Calculated properties

Co2TeSeBr2 in No. 25 | r²SCAN+rVV10 | D_calc 6.08 g/cm³ | energy relative to competing phases 139 meV atom⁻¹ | E_coh 3.34 eV per atom | DOS at E_F 0.16 per eV per atom
BaPt(CN)4 in No. 123 | r²SCAN | calculated bandgap 2.75 eV